DFT results

optB88-vdW//r2SCAN+rVV10 gives the reaction O-H* + MoF6 → O-MoF5* + HF at a full inhibitor layer of acetic acid (bound by AcOH + OH* → C2H3O2* + H2O; 3.4 per nm²), less one molecule per cell, on amorphous SiO2 film surface with an areal OH density of 4.1/nm² (slab cell with a surface area of 1.45 nm²) (remark: not checked against measurements; one patch of a glass that a learned potential made; the slab has a lower form) an energy of the transition state with respect to the separated reactants of 0.44 eV, an activation energy Ea referenced to the adsorbed state of 0.74 eV, a reaction energy with the products still adsorbed, referenced to the separated reactants of -0.59 eV and an overall energy change of reaction from isolated reactants to isolated products of -0.16 eV.